DFT results

1. Bi$_3$Se$_3$O [P6$_3$/m], (0001) surface plane, 6.0 Å thick film: r²SCAN surface energy 0.23 J/m2
2. Co [P6/mmm], (10-11) surface, 9.8 Å film: MEAM (force field) (remark: doubtful) surface energy 1.87 J/m2; vs measured: Co (Fm-3m): mean surface energy 2.282 J/m² (high temperature, near melting point)
3. Pt$_3$CuAl$_2$ [P4/mmm], (110) surface plane, 8.0 Å thick film: HSE06 (remark: doubtful: it includes the strain energy of another functional's geometry) surface energy 1.63 J/m2
4. La$_4$RhPd [P4/mcc], (101) surface plane, 4.7 Å thick film: PBEsol surface energy 0.81 J/m2
5. HgZnTe$_2$ [Pmn2$_1$], (100) surface plane, 8.9 Å thick film: Stillinger-Weber (force field) surface energy 0.55 J/m2
6. TaCo$_5$ [Cmmm], (100) surface plane, 3.6 Å thick film: EAM (force field) surface energy 2.21 J/m2
7. Mg3Ir2CuIn3 [P-62m], (10-10) surface, 19.8 Å film: r2SCAN+D3(BJ)-ATM surface energy 1.53 J/m2
8. Mg2CdZnS4 [Cm], (010) surface, 4.0 Å film: LDA (remark: doubtful: it includes the strain energy of another functional's geometry) surface energy 0.60 J/m2
9. K2NiF6 [Fm-3m], (110) surface, 11.4 Å film: HSE06 surface energy 0.19 J/m2
10. Sc$_2$Te$_3$ [P2$_1$/m], (010) surface plane, 10.1 Å thick film: revTPSS (remark: doubtful: it includes the strain energy of another functional's geometry) surface energy 0.60 J/m2
11. RuPt$_2$Ni$_2$Al$_5$ [P4mm], (110) surface plane, 6.4 Å thick film: r2SCAN+rVV10 surface energy 1.84 J/m2
12. Mn$_2$Fe$_5$Co [P-6m2], (11-20) surface plane, 3.7 Å thick film: MACE-MPA-0 (machine-learned potential) surface energy 2.49 J/m2
13. Sc$_3$Mo$_4$ [I4/mmm], (100) surface plane, 7.9 Å thick film: MACE-MPA-0 (machine-learned potential) surface energy 2.03 J/m2
14. Cr$_2$SbTe$_6$ [P-31m], (11-20) surface plane, 14.0 Å thick film: HSE06 (remark: not the ground state; doubtful: it includes the strain energy of another functional's geometry) surface energy 0.44 J/m2
15. TeSe$_5$ [C2], (100) surface plane, 15.8 Å thick film: LDA (remark: doubtful: it includes the strain energy of another functional's geometry) surface energy 0.59 J/m2
16. Ta$_5$Nb$_4$Ru [P4/mmm], (101) surface plane, 9.5 Å thick film: PBEsol surface energy 2.87 J/m2
17. LaCuO$_3$ [P2$_1$/c], (001) surface plane, 12.5 Å thick film: r²SCAN surface energy 0.90 J/m2
18. CaPd$_2$GeSi [I4mm], (100) surface plane, 8.4 Å thick film: r²SCAN surface energy 1.18 J/m2
19. V$_{10}$Mo [C2/m], (100) surface plane, 5.3 Å thick film: r2SCAN+D3(BJ)-ATM surface energy 3.30 J/m2
20. Ga$_3$PAs$_2$ [Cc], (010) surface plane, 11.8 Å thick film: PBEsol surface energy 0.78 J/m2
21. CaZn4Al2 [I4/mmm], (101) surface, 8.2 Å film: r²SCAN surface energy 0.89 J/m2
22. BaRhPdSb$_2$ [P4/nmm], (100) surface plane, 9.4 Å thick film: HISS (remark: doubtful: it includes the strain energy of another functional's geometry) surface energy 0.80 J/m2
23. Sr$_4$Sb$_2$N [I4/mmm], (100) surface plane, 10.0 Å thick film: PET-OMat-S (machine-learned potential) surface energy 0.56 J/m2
24. Ti$_2$RuCoSi$_2$ [Pmn2$_1$], (100) surface plane, 7.6 Å thick film: r2SCAN+rVV10 surface energy 2.90 J/m2